compound & case & method & remark & minimum Ti–O bond length [Å] & max. Ti-O bond distance [Å] & bonded Ti–H distance [Å] \\
\hline
hydroxylated (001) surface of anatase TiO$_2$ with 4.7 terminal OH groups per nm² & surface Ti atom (bonded to 5 O and H; 1.7 Å below the adsorbate-free surface's top heavy atom) beside intact adsorbed trisilylamine, surface concentration Γ = 0.78 nm⁻² & r2SCAN+rVV10 & the real surface's full reconstruction is left out & 1.89 & 1.95 & 1.93 \\